DFT results

When a complex of a single vacancy and a Bi substitutional in diamond-cubic germanium [No. 227] (at the measured lattice, charge -2, spin 1/2, about Cs symmetry, nucleus: Ge with 4 Ge at 2.45 to 2.46 Å, 4.24 Å from the atom with the most spin, mean of 2 alike) is calculated with r²SCAN on HSE06 geometries (remark: probably depends on the cell's size; sensitive to the k-mesh; the isotropic part lacks core polarization), the isotropic ⁷³Ge hyperfine constant is -3.60 MHz and the ⁷³Ge anisotropic hf coupling A$_{aniso}$ (A∥ = A$_{iso}$ + 2A_aniso) is -1.12 MHz. We ran r²SCAN on HSE06 geometries on Y incorporated on the Si sublattice in zinc-blende Si$_{0.5}$Ge$_{0.5}$ [No. 216] (an ordered alloy, charge 0, spin 1/2, about Cs symmetry, nucleus: Ge with 3 Si at 2.37 to 2.39 Å and 1 Y at 2.82 Å, part of the defect and with the most spin) (remark: sensitive to the k-mesh; rough, as it's sensitive to the k-mesh; the isotropic part lacks core polarization) and found that its isotropic ⁷³Ge hyperfine constant is -98.0 MHz and its ⁷³Ge anisotropic hf coupling A$_{aniso}$ (A∥ = A$_{iso}$ + 2A_aniso) is -17.0 MHz. When Hf on Ge's site next to N on O's site in alpha-quartz GeO2 [P3121] (charge +1, spin 1, about C1 symmetry, nucleus: Ge with 3 O at 1.73 Å and 1 N at 1.90 Å, 1.9 Å from the atom with the most spin) is calculated with HSE06 (remark: the isotropic part lacks core polarization), the isotropic ⁷³Ge hyperfine constant is 16.3 MHz and the ⁷³Ge anisotropic hf coupling A$_{aniso}$ (A∥ = A$_{iso}$ + 2A_aniso) is 0.57 MHz.